Computed values

PBEsol on rescaled r²SCAN geometries predicts that cleavage through a sheet of interstitial H in the (01-12) plane of LiTaO3 (R3c) (LiNbO3-type structure, 7.12 H per nm² or 2 per primitive cell of the plane, neutral cell, cut between atomic planes 1.03 Å apart, with Li outermost on one side and O on the other) (remark: not checked against measurements; may depend on the slab's thickness) has a change in the work of rigid separation from the pure host value, per hydrogen atom of -0.84 eV. r²SCAN+rVV10 on r²SCAN geometries predicts that cleavage through a sheet of interstitial H in the (100) plane of TiN (Fm-3m) (2.79 H per nm² or 1 per 4 primitive cells of the plane, neutral cell, cut between atomic planes 2.12 Å apart, with Ti and N outermost on both sides) (remark: not checked against measurements) has a change in the work of rigid separation from the pure host value, per hydrogen atom of -1.00 eV, a peak cohesive stress in unrelaxed cleavage, approximated by the stress at r2SCAN's peak-stress opening of 29.4 GPa and a relative shift of the maximum traction from the pure-crystal value, estimated at the opening of maximum traction in r2SCAN of -13.5 %.